Computed values

Sc2AlN3 [I-4m2, tetragonal] / MACE-MPA-0 (machine-learned potential) (remark: doubtful: it relaxed to a cell whose proportions differ from the given one's by over 8%) / min. optical phonon freq. at Γ (imag. as negative) 195.3 cm⁻¹
In4TeSe2S [P3m1] / r2SCAN+D3(BJ) / formation energy from the elements -0.61 eV/atom
SnHfS2Se2 [P3m1, trigonal], in the SnPtS2Se2 lattice / PBE+D3(BJ) / C33 96.02 GPa / C44 24.06 GPa / Poisson's ratio (Hill) 0.279
NdIrGe3 [I4mm, tetragonal] / PET-OMat-S (machine-learned potential) / G_VRH 38.35 GPa / Hill-averaged Young's modulus 101.7 GPa / C11 147.0 GPa / C12 73.50 GPa / C13 70.91 GPa / C33 154.3 GPa
Cu2OSe [P3m1, trigonal] / GGA-PBEsol / DOS within ~0.4 eV of EF 0.436 states/eV per atom
Zr2WMo3N6 [P3m1] / PET-OMat-S (machine-learned potential) / formation energy from the elements -0.70 eV/atom
Y2NiSi3 [P6/mmm, hexagonal] / GGA-PBE / atomic volume 18.5 Å^3/atom
Hg2Nb2O7 [Fd-3m, cubic] / GGA-PBEsol / unit cell dimension a 10.45 Å / density ρ 8.128 g/cm^3 / average nearest-neighbor distance 2.050 Å / shortest Nb nearest-neighbour distance 1.970 Å / longest center-to-vertex distance in the Nb coordination polyhedron 1.970 Å